Crystal  Space group  System  Functional  Theoretical band gap [eV]
MgCd3S4  P-43m  -  HSE06@PBE  2.5
HgMgSe2  P6_3mc  -  GW (G0W0@PBEsol)  0.7
AlBNAs  P3m1  -  GW (G0W0@PBE)  1.3
YScIn2Al2N6  P3m1  1 + 1 superlattice  PBEsol0  3.2
Cd2AsBr  -  nanosheet  HSE06 hybrid DFT  0.6
molybdenum diselenide (MoSe2)  -  nanosheet, bilayer, one layer rotated by 180°, Se at the hollow site  HSE06 hybrid DFT  1.7
CdZnSeTe  Pmm2  -  PBE0  2.2
InAlAs2  P3m1  -  r2SCAN meta-GGA  1.1